DFT-HSE06 gives BiZrO4 (P-1) a theoretical Eg (direct) of 2.26 eV, a theoretical electronic band gap Eg with SOC included of 2.26 eV and a theoretical lowest direct energy gap with spin–orbit effects of 2.26 eV.

DFT-HSE06 gives melilite-type K2CoV2O7 a theoretical Eg (direct) of 3.66 eV.